DFT-r2SCAN gives orthorhombic Sn2Au8Pd in Immm an electronic density of states N(EF) with SO coupling of 0.36 per eV per atom. DFT-r2SCAN predicts that the 237Np Mössbauer spectrum of Na3ScNp2S6 in C2/m has an isomeric shift of Np referred to NpAl2 of 20 mm/s.